Simulation summary

hybrid DFT (HSE06) predicts that a vacancy on the Si sublattice in sinoite (Si2N2O) (charge-state-specific ground-state geometry) (remark: a doubtful state; the supercell may bias an open shell's anisotropy; not checked against measurements) has a formation enthalpy change ΔHf of the defect (q = +1, EF = E_VBM) at -1.5% hydrostatic volumetric strain of -146 meV, a formation enthalpy change ΔHf of the defect (q = +1, EF = E_VBM) at +1.5% hydrostatic volumetric strain of 136 meV, a change in defect formation energy at -2% biaxial strain in the (001) plane for charge state +1, with the Fermi level at the VBM of -775 meV, a change in defect formation energy at +2% biaxial strain in the (001) plane for charge state +1, with the Fermi level at the VBM of 634 meV, a change in defect formation energy at -1% strain under uniaxial stress along [100], charge state +1, Fermi level at the VBM of -39 meV and a change in defect formation energy at +1% strain under uniaxial stress along [100], charge state +1, Fermi level at the VBM of 23 meV.
hybrid DFT (HSE06) predicts that a pair made of a substitutional Zr impurity at the Si site and a substitutional Zr impurity at the Si site in alpha-quartz SiO2 (charge +1, spin 1/2, about C1 symmetry, nucleus: Si with 4 O at 1.59 to 1.63 Å, 3.5 Å from the atom with the most spin) (remark: the isotropic part lacks core polarization) has a ²⁹Si a_iso of 2.87 MHz and an A_dip(²⁹Si) (A∥ = A_iso + 2A_dip) of -0.38 MHz.
ωB97M-V//ωB97X-D3(BJ) gives gaseous Co(NH2)(iPr-amd)⁺ (cation of: amido(N,N'-diisopropylacetamidinato)cobalt) (remark: a ground state's spin is unsure) a 2S+1 (ground state) of 5.
RPBE//rev-vdW-DF2 gives the reaction Ni(tmeda)(C2H5)Cl* → Ni(tmeda)Cl* + C2H5* on Al-terminated NiAl(100) (tmeda: tetramethylethylenediamine) (remark: a bond is so stretched that an adsorbate may be little more than its pieces; a pose with a barely broken bond is lower; no saddle, as the path falls straight to the products; the top lies below the separated reactants or products) a barrier along the proposed path, relative to the adsorbed reactant of -0.29 eV.
DFT (PBEsol) predicts that the band of the antisymmetric Ga-N stretch of N bonded to three Ga and Hf (the 3rd highest in wavenumber of 3 such; one mode per cell) at the reacting site after the step HfCl4 → HfCl3* + Cl* on bare GaN(10-10) (supercell cross-section 1.0 nm²) (remark: not checked against measurements; the product may have lower forms; less sure, as it couples to atoms that were held) has a surface-normal component of the infrared intensity per cell of 5.8 km/mol.
HSE06 on r2SCAN geometries predicts that As on Al's site at the Al core of the 90° Shockley partial in AlAs (F-43m) (Burgers vector 1/6⟨112⟩, line along ⟨110⟩, glide plane (111), core structure: glide set, with the double-period reconstruction, one defect per 16.1 Å of line) (remark: the same calculation in r2SCAN missed its lab check in Si; includes the potential of a charged line, which depends on the cell) has a binding energy to the dislocation (positive = attractive) for a mid-gap Fermi level, charge state +2 at the core and +1 in the bulk of 2.10 eV, a dislocation binding energy of the defect with charge +2, positive if attractive of 2.45 eV and a dislocation binding energy of the defect with charge +1, positive if attractive of 1.93 eV.
DFT (r2SCAN) gives a substitutional Ni impurity at the B site in cubic BAs (charge-state-specific ground-state geometry) (remark: not checked against measurements) a relaxation volume ΔV_rel of the 0 charge state of 10.2 Å^3, a strain derivative of the formation energy in charge state 0 under tensile biaxial strain in the (001) plane of -138 meV/% and a strain derivative of the defect formation energy under uniaxial tension along [110], charge state 0 of -68 meV/%.
HSE06-D3(BJ)//r2SCAN+rVV10 with a ωB97M-V cluster correction predicts that the reaction N-H* + Mg(EtCp)2 → N-Mg(EtCp)* + EtCpH (first ligand exchange) on β-Si3N4(0001) surface with 6.0 NH2/nm² and 6.0 NH/nm² (slab area 1.50 nm² per cell) (remark: not checked against measurements; includes a rearrangement after desorption) has a desorption energy of the gaseous byproduct of -0.05 eV.
DFT (r2SCAN) predicts that Zr-substituted GaAs (F-43m, 3.12% Zr occupancy on the Ga site, 6.9×10²⁰ cm⁻³) (regularly spaced neutral dopants, constrained to the pristine r2SCAN cell, no SO coupling) (remark: not checked against measurements) has a computed doping-induced band gap change between the host-like band edges of 0.146 eV.
r2SCAN ΔSCF on r2SCAN+rVV10 geometries gives an Al atom (in CH3AlCl; bonded to C and Cl, and to 2 O of the surface) of the adsorbed product of the step O-H* + AlMe2Cl → O-AlMeCl* + CH4 on La2O3(0001) (hexagonal, hydroxylated, 10.0 OH/nm²) (θ = 0.83 nm⁻²) (remark: not checked against measurements; one of several forms of this termination; the surface is metastable, as it has a lower form; the product may have lower forms) an initial-state term of the Al 2p3/2 core-level shift versus Al with 2 C and Cl neighbours in AlMe2Cl vapour of -1.99 eV.
binary-encounter-Bethe (BEB) theory on G0W0 levels//ωB97X-D3(BJ) predicts that gaseous Bi(OH)3 (name: trihydroxobismuth) (remark: this method missed its lab check) has a peak value of the total electron ionisation cross-section Q_ion of 10.4 Å².
LAK gives La-for-Hf substitution in a monoclinic HfO2(001) stack with TiN(111) electrodes on both sides (interface #2, 7.7 Å from the electrode's outermost atomic layer, in the monoclinic phase of HfO2, CN = 7 (O), 6.3×10¹³/cm²) (remark: one site in one model; unstable Bader basins) a number of electrons donated to the metal gate by the defect, Bader partitioning of -0.02 and a lanthanum Bader charge of 2.17 e.
DD-r2SCAN predicts that a pair made of a substitutional Nb impurity at the Zr site and a substitutional La impurity at the Zr site in monoclinic ZrO2 (P21/c) (charge-state-specific ground-state geometry) (remark: the pair may not be bound; not checked against measurements) has a trap level Et − Ev (−1/−2) of 5.03 eV, a rate of change with pressure of ET − EV for the (-1/-2) level of 33 meV/GPa and a ∂(E_CBM − ε(-1/-2))/∂P of -32 meV/GPa.
r2SCAN-D4//ωB97X-D3(BJ) gives the protonolysis reaction Al(C2H5)2Cl(g) + HCl(g) → Al(C2H5)Cl2(g) + C2H6(g) a ΔHr(T = 298 K) of -170.8 kJ mol⁻¹.
HSE06 ΔSCF on r2SCAN geometries predicts that a Ga atom (with a share of the trapped electrons; neighbours O at 1.88, 1.92 and 1.94 Å; nearest metal Ga at 2.56 Å; 1.84 Å from the defect) at an O vacancy holding one H (charge -1; as H on metal; the missing O was bonded to 3 Ga and 1 Zn; nearest metals Ga at 1.5 Å, Ga at 1.8 Å, Zn at 2.2 Å, Ga at 2.4 Å and Zn at 3.4 Å) in amorphous In-Ga-Zn oxide (In:Ga:Zn = 1:4:1) (remark: not checked against measurements; a learned potential made the glass; it may ionize in a larger cell; metals trap two of the electrons, and in HSE06 such forms are almost never as stable as charge +1; without the cell's charged background, about 0.2 eV higher per unit of positive charge) has a Ga 2p chemical shift in binding energy, referenced to the average of all Ga sites in the defect-free film of -0.94 eV.
ωB97M-V/SMD//B3LYP-D4 gives the oxidation of the Ge–Ge bond in the germanium cluster model Ge(OH)F2–GeH3 by HO2⁻ in aqueous solution (microsolvated by 3 additional H2O, c(etchant) = 1 mol/L, oxidation in multiple steps) (remark: this method missed its lab check; the change with temperature is unreliable; B3LYP-D4 and ωB97M-V disagree, so the saddle may be misplaced; probably too high, as this functional overestimates saddles with a long O-O bond; ωB97M-V's barriers for Ge and SiGe are far above those from measured etch rates) a Δ‡G at 80 °C (greatest increase from the reactants or any preceding local minimum, counting those off the path) of 88.7 kJ mol⁻¹ and a log10 of the Eyring rate constant per bond (s⁻¹) at 80 °C and 1 M etchant of -0.3.